Calculated properties

We ran MACE-MPA-0 (machine-learned potential) on MgHf2N (space group R3m) and found that its shear modulus (VRH average) is 49.31 GPa, its isotropic Young's modulus in the Voigt–Reuss–Hill (VRH) scheme is 128.1 GPa, its relative energy E_rel (reference: R-3m structure) is 16.15 meV atom⁻¹, its Hill-averaged Poisson ratio is 0.299, its polycrystalline longitudinal sound velocity is 4.234 km/s and its transverse sound velocity vt of the polycrystalline aggregate is 2.267 km/s.
We ran optB88-vdW on V6WSi (space group Pm-3) and found that its cell volume per atom is 13.6 Å^3/atom.